Calculated properties

Gd2UN4 (Pbam, orthorhombic) by r²SCAN => electrons per atom (filled shells, U 5f) 2.6, band centre from the valence band top (filled shells, U 5f) -1.52 eV, electrons per atom (filled shells, N 2p) 3.8, band centre from the valence band top (filled shells, N 2p) -2.17 eV
TeAt3 (C2/m, monoclinic) by r²SCAN+rVV10 => energy above hull 0.0 meV/atom, density 6.78 g/cm³, formation energy with spin-orbit coupling -0.012 eV/atom